According to PBE, ScCo$_{2}$Al (space group #225) has a D$_{calc}$ of 5.93 g/cm^3, a formation energy ΔE$_{cp}$ relative to the most competing phases of -29 meV atom⁻¹, an atomization energy per atom of 4.90 eV per atom and a density of states at the Fermi level of 0.13 per eV per atom.